| compound | symmetry | system | method | result |
|---|---|---|---|---|
| FeCo₃ | #47 | - | PET-OMat-S (machine-learned potential) | volume per atom 11.1 Å3/atom |
| ordered MoS₁.₅Se₀.₅ | #187 | - | PBE+D3(BJ) | configurational energy (P3m1 ordering taken as zero) 2.304 meV atom⁻¹ |
| indium monotelluride | #187 | - | SevenNet-l3i5+D3(BJ) (machine-learned potential) | minimum optical phonon frequency ω_min at the Γ point (imaginary modes negative) 19.43 cm^-1 |
| ZrTiPd₂Sn₂ | #115 | at 6 GPa | r²SCAN | minimum optical phonon frequency ω_min at the Γ point (imaginary modes negative) 106.7 cm^-1 |